First-principles data

According to TASK, cubic Laves phase NbCr2 (uniaxially strained by +1.2% along [110]) has a calculated energy gap of 0.00 eV.
At the HSE06 level, cubic Y2ZnIn [Fm-3m, #225] (+1% (110) biaxial strain) shows a calculated energy gap of 0.00 eV.